Calculated properties

Q: What does HSE give for the (100) surface of Zn2SnGeAs4 in I-4 (11.5 Å film)?
A: The calculated band gap is 0.88 eV.

Task: estimate the HSE result for a (110) film of CuWTa₂ (about 9 Å thick, with Rh for the outermost Cu).
Answer: calculated band gap 0.00 eV

Q: What does AM05 give for the tetragonal HgTl₂GeTe₄(100) surface in I4̄2m, tetragonal (12.5 Å film)?
A: The calculated band gap is 0.69 eV.

Task: estimate the GGA-PBEsol result for the (010) surface of Ba2Ag2Sn in C2/c (12.6 Å film).
Answer: calculated band gap 0.00 eV